Calculated properties

| Crystal | Space group | System | Functional | Remark | Result |
|---|---|---|---|---|---|
| HfO2 | Pca21 | Ti on Hf's site next to interstitial H, charge +2, spin 1/2, about C1 symmetry, nucleus: H with 1 O at 0.97 Å, 1 Ti at 2.33 Å and 1 Hf at 2.48 Å, part of the defect, 3.38 Å from the atom with the most spin | DD-PBE0 on HSE06 geometries | the electron may be partly the host's own | isotropic ¹H HFCC a_iso -0.13 MHz; electron–nuclear dipolar coupling A_dip of ¹H (A∥ = A_iso + 2A_dip) 1.68 MHz; net unpaired spin inside the atomic Voronoi polyhedron 0.000 electrons |
| rutile GeO2 | P42/mnm | As on Ge's site next to interstitial H, charge +1, spin 1/2, about C1 symmetry, nucleus: H with 1 O at 0.99 Å, part of the defect, 2.52 Å from the atom with the most spin | PBEsol on HSE06 geometries | this charge is never the stable one | isotropic ¹H HFCC a_iso -5.37 MHz; electron–nuclear dipolar coupling A_dip of ¹H (A∥ = A_iso + 2A_dip) 4.43 MHz; net unpaired spin inside the atomic Voronoi polyhedron 0.003 electrons |
| ordered Hf0.5Zr0.5O2 | No. 7 | H interstitial defect complexed with W incorporated on the Hf sublattice, polar orthorhombic phase, Hf and Zr in alternate (001) planes, charge -2, spin 1/2, about C1 symmetry, nucleus: H with 1 W at 1.71 Å, 1 Zr at 2.16 Å and 1 Hf at 2.21 Å, part of the defect, 1.71 Å from the atom with the most spin | PBEsol on HSE06 geometries | - | isotropic ¹H HFCC a_iso -23.0 MHz; electron–nuclear dipolar coupling A_dip of ¹H (A∥ = A_iso + 2A_dip) 8.96 MHz; net unpaired spin inside the atomic Voronoi polyhedron 0.034 electrons |
| 4H-SiC | No. 186 | H interstitial defect complexed with Ga incorporated on the Si sublattice, 4H polytype, charge -1, spin 1/2, on the quasi-cubic site of Si, about Cs symmetry, nucleus: H with 3 Si at 1.95 to 2.00 Å and 3 C at 2.07 to 2.11 Å, part of the defect and with the most spin | HSE06 hybrid DFT | this charge is never the stable one | isotropic ¹H HFCC a_iso 1047 MHz; electron–nuclear dipolar coupling A_dip of ¹H (A∥ = A_iso + 2A_dip) 0.68 MHz; net unpaired spin inside the atomic Voronoi polyhedron 0.485 electrons; net s-electron spin within the atom's projector augmented-wave sphere 0.273 electrons; integrated p spin density inside the atomic PAW sphere 0.002 electrons |
| cubic Y2O3 | - | H interstitial defect complexed with Al incorporated on the Y sublattice, charge 0, spin 1/2, on the Y site with 6 O at a mean 2.28 Å, about C1 symmetry, nucleus: H with 1 O at 1.90 Å and 4 Y at 2.27 to 2.70 Å, part of the defect and with the most spin | HSE06 hybrid DFT | this charge is never the stable one | isotropic ¹H HFCC a_iso 959 MHz; electron–nuclear dipolar coupling A_dip of ¹H (A∥ = A_iso + 2A_dip) -1.99 MHz; net unpaired spin inside the atomic Voronoi polyhedron 0.546 electrons; net s-electron spin within the atom's projector augmented-wave sphere 0.255 electrons; integrated p spin density inside the atomic PAW sphere 0.001 electrons |
| diamond-cubic Ge | - | H interstitial defect complexed with a single vacancy, at the measured lattice, charge -2, spin 1/2, about Cs symmetry, nucleus: H with 1 Ge at 1.55 Å, part of the defect, 2.64 Å from the atom with the most spin | PBEsol on HSE06 geometries | probably depends on the cell's size; sensitive to the k-mesh | isotropic ¹H HFCC a_iso -0.77 MHz; electron–nuclear dipolar coupling A_dip of ¹H (A∥ = A_iso + 2A_dip) -1.03 MHz; net unpaired spin inside the atomic Voronoi polyhedron 0.018 electrons |